First-principles data

With r2SCAN ΔSCF on r2SCAN+rVV10 geometries, we obtain for a surface Hf atom (bonded to 3 O and 3 F, and to As of the adsorbate; 2.7 Å below the adsorbate-free surface's top heavy atom) beside intact adsorbed AsH3 on amorphous HfO2 bearing 6.7 fluorine atoms per square nanometer (areal coverage of 0.84 per square nanometer) (remark: its lab check passed, but had no case like this; one small patch, and a learned potential made the glass; the surface is metastable, as it has a lower form; a bond of the surface opens; less sure for a transition metal in a compound) a Hf 4f7/2 binding energy shift relative to the substrate peak of 0.61 eV, an initial-state term of ΔE_B(Hf 4f7/2) relative to the substrate line of 0.52 eV and a core-hole screening contribution to the Hf 4f7/2 BE shift relative to the substrate signal of 0.09 eV.